Computed values

•N≡Si2Ga dangling bond with the N replaced by O, near the interface of Si3N4 on polar-face Al0.25Ga0.75N, a-Si3N4, 1.4 Å from interface 1 on metal-polar Al0.25Ga0.75N(0001)
functional: HISS
remark: one site in one model; one charge is only metastable; the defect moves or rebonds away from this site; the same calculation in HSE06 missed its lab check
ε(0/-1) − E_VBM, Al0.25Ga0.75N: 4.66 eV

Al_Si substitutional defect near the SiO2/Al0.25Ga0.75N interface, polar-face model, 1.7 Å into amorphous SiO2 from interface 1 (metal-polar Al0.25Ga0.75N(0001)/SiO2), site bonded to 4 O
functional: TASK
remark: one site in one model; the same calculation in HSE06 missed its lab check
ε(0/-1) − E_VBM, Al0.25Ga0.75N: 0.32 eV